formula; method; Al-N separation at the saddle point for the dissociating bond [angstrom]; magnitude of the imaginary vibrational wavenumber at the saddle point, slab kept rigid [cm^-1]; net adsorbate charge at the transition state from Bader analysis [e]; ZPE difference between transition state and initial state [eV]
the reaction Al(N(CH3)2)2(Cp)* → Al(N(CH3)2)(Cp)* + N(CH3)2* on Al-terminated NiAl(100); rev-vdW-DF2; 2.99; 172; -3.05; -0.06